DFT results

(101) face of alpha-cristobalite SiO<sub>2</sub> carrying 4.9 hydroxyls per square nanometre as single silanols, C atom (in a molecule with no bond to the surface; bonded to N and 3 C) of intact adsorbed tBuNHNH2, coverage 0.61 per nm² by r2SCAN ΔSCF on r2SCAN+rVV10 geometries (remark: its lab check passed, but had no case like this) => binding energy E<sub>b</sub> of the carbon 1s level with respect to the vacuum level of the surface without adsorbates (calibrated to one measured line) 292.05 eV
hydroxyl-terminated wurtzite ZnO(0001) with bridging OH at a surface density of 5.6 nm⁻², C atom (bonded to O and 2 C, and to O of the surface) of intact adsorbed hexafluoroacetylacetone (enol), coverage 0.92 per nm² by r2SCAN ΔSCF on r2SCAN+rVV10 geometries (remark: its lab check passed, but had no case like this; the slab has an unscreened polarization field; the slab's own field lowers the top's lines by roughly 0.2 eV against the substrate's; a bond of the surface opens) => binding energy E<sub>b</sub> of the carbon 1s level with respect to the vacuum level of the surface without adsorbates (calibrated to one measured line) 291.50 eV
hydroxylated α-Al<sub>2</sub>O<sub>3</sub>(0001) surface with 15.3 bridging OH groups per nm², C atom (in C4H13AlN; bonded to 2 H, N and C) of the adsorbed product of the step O-H* + AlH3(NEtMe2) → O-AlH2(NEtMe2)* + H2, coverage 0.73 per nm² by PBEsol ΔSCF on r2SCAN+rVV10 geometries (remark: its lab check passed, but had no case like this; the product may have lower forms) => binding energy E<sub>b</sub> of the carbon 1s level with respect to the vacuum level of the surface without adsorbates (calibrated to one measured line) 290.22 eV
bare a-HfO<sub>2</sub> surface, C atom (in C2H5O; bonded to 2 H, O and C) of reacted EtOH (split into C2H5O (on Hf) and H (on O)), coverage 0.84 per nm² by HSE06 ΔSCF on r2SCAN+rVV10 geometries (remark: its lab check passed, but had no case like this; one small patch, and a learned potential made the glass; other products may be lower) => binding energy E<sub>b</sub> of the carbon 1s level with respect to the vacuum level of the surface without adsorbates (calibrated to one measured line) 291.67 eV
clean Pd(111) surface, C atom (in C5MoO5; bonded to O, and to 3 Pd of the surface) of reacted Mo(CO)6 (split into C5MoO5 (on Pd) and CO (on Pd)), coverage 0.95 per nm² by r2SCAN ΔSCF on r2SCAN+rVV10 geometries (remark: its lab check passed, but had no case like this; other products may be lower) => C 1s BE (vs. E<sub>F</sub>, one-point calibration to experiment) 285.58 eV
pristine (0001) facet of β-phase Si<sub>3</sub>N<sub>4</sub>, C atom (bonded to H and 2 O, and to N of the surface) of intact adsorbed HCOOH, coverage 0.67 per nm² by PBEsol ΔSCF on r2SCAN+rVV10 geometries (remark: its lab check passed, but had no case like this; the surface is metastable, as it has a lower form; at best metastable, as a reacted form is lower) => binding energy E<sub>b</sub> of the carbon 1s level with respect to the vacuum level of the surface without adsorbates (calibrated to one measured line) 294.47 eV
clean (100)-oriented TiN surface, C atom (in C4H10AlO; bonded to H, O and 2 C) of the adsorbed product of the step AlMe2(OiPr) → AlMe(OiPr)* + Me*, coverage 0.86 per nm² by PBEsol ΔSCF on r2SCAN+rVV10 geometries (remark: its lab check passed, but had no case like this; the program warned about the relaxation's electronic state; the product may have lower forms; the hole is probably overscreened in this small cell) => C 1s BE (vs. E<sub>F</sub>, one-point calibration to experiment) 287.43 eV
hydroxylated (111) surface of bixbyite-type In<sub>2</sub>O<sub>3</sub> with a bridging OH coverage of 3.4 nm⁻², C atom (in C12H33HfN4; bonded to 3 H and C; one of 4 alike) of reacted Hf(NEtMe)4 (turned into C12H33HfN4 (with H from the slab, on O)), coverage 0.56 per nm² by r2SCAN ΔSCF on r2SCAN+rVV10 geometries (remark: its lab check passed, but had no case like this; other products may be lower) => binding energy E<sub>b</sub> of the carbon 1s level with respect to the vacuum level of the surface without adsorbates (calibrated to one measured line) 289.43 eV
clean Pt(111) surface, C atom (in C11H10Co2O5; bonded to O and Co; C-O 1.14 Å, C-Co 1.75 Å) of the adsorbed product of the step CCTBA → CO* + C11H10Co2O5* (CCTBA dissociates at its Co-C bond), coverage 0.94 per nm² by RPBE ΔSCF on r2SCAN+rVV10 geometries (remark: its lab check passed, but had no case like this; the program warned about the relaxation's electronic state; the product may have lower forms) => C 1s BE (vs. E<sub>F</sub>, one-point calibration to experiment) 285.59 eV
clean Mo(110) surface, C atom (in C14H20HfO; bonded to 3 H and Hf, and to 2 Mo of the surface) of reacted Hf(MeCp)2Me(OMe) (rearranged), coverage 0.65 per nm² by r2SCAN ΔSCF on r2SCAN+rVV10 geometries (remark: its lab check passed, but had no case like this; other products may be lower) => C 1s BE (vs. E<sub>F</sub>, one-point calibration to experiment) 283.89 eV
hydroxylated m-ZrO<sub>2</sub>(-111) slab with 4.5 bridge-bonded OH per nm² of surface, C atom (bonded to 3 H and C; one of 2 alike) of intact adsorbed Ru(EtCp)2, coverage 0.75 per nm² by PBEsol ΔSCF on r2SCAN+rVV10 geometries (remark: its lab check passed, but had no case like this) => binding energy E<sub>b</sub> of the carbon 1s level with respect to the vacuum level of the surface without adsorbates (calibrated to one measured line) 289.84 eV
clean (100) facet of the cubic polymorph of TaN (distorted structure), C atom (bonded to H, 2 C and Ru; one of 6 alike) of intact adsorbed Ru(EtCp)2, coverage 0.65 per nm² by r2SCAN ΔSCF on r2SCAN+rVV10 geometries (remark: its lab check passed, but had no case like this; the thin slab distorts; the surface is metastable, as it has a lower form; a lower magnetic state wasn't used; partly dissociated, with a bond stretched by over 18%; the slab is probably too thin, so it may be 0.4 eV off; a bond of the surface opens; a charge-transfer final state, so the main line may lie higher) => C 1s BE (vs. E<sub>F</sub>, one-point calibration to experiment) 284.65 eV
clean Al(111) surface, C atom (in C3H9Si; bonded to 3 H and Si; one of 3 alike) of the adsorbed product of the step SiHMe3 → SiMe3* + H*, coverage 0.91 per nm² by PBEsol ΔSCF on r2SCAN+rVV10 geometries (remark: its lab check passed, but had no case like this; the product may have lower forms) => C 1s BE (vs. E<sub>F</sub>, one-point calibration to experiment) 284.03 eV
bare Cu(111), C atom (bonded to 3 H and C; one of 12 alike) of intact adsorbed Hf(OtBu)4, coverage 0.67 per nm² by PBEsol ΔSCF on r2SCAN+rVV10 geometries (remark: its lab check passed, but had no case like this; a charge-transfer final state, so the main line may lie higher) => C 1s BE (vs. E<sub>F</sub>, one-point calibration to experiment) 284.69 eV
Ru(0001) with one hcp-bound O atom per four top-layer Ru atoms (2×2 periodicity), C atom (in C8H20N2Si; bonded to 3 C and N; C-C 1.52 to 1.53 Å, C-N 1.52 Å) of reacted SiH2(NHtBu)2 (split into C8H20N2Si (on O and Ru) and 2 × H (on Ru)), coverage 0.57 per nm² by r2SCAN ΔSCF on r2SCAN+rVV10 geometries (remark: its lab check passed, but had no case like this; other products may be lower) => C 1s BE (vs. E<sub>F</sub>, one-point calibration to experiment) 285.91 eV
hydroxylated anatase TiO2(001), with 4.7 terminal OH per nm², C atom (in C12H30N3Ti; bonded to 2 H, N and C; one of 6 alike) of the adsorbed product of the step O-H* + Ti(NEt2)4 → O-Ti(NEt2)3* + HNEt2, coverage 0.78 per nm² by HSE06 ΔSCF on r2SCAN+rVV10 geometries (remark: its lab check passed, but had no case like this; the real surface's full reconstruction is left out; the product may have lower forms) => binding energy E<sub>b</sub> of the carbon 1s level with respect to the vacuum level of the surface without adsorbates (calibrated to one measured line) 290.69 eV